Calculated properties

## Mg-Ir-Cu-In compound Mg3Ir2CuIn3 in P-62m
GGA-PBEsol results
formation energy: -0.19 eV/atom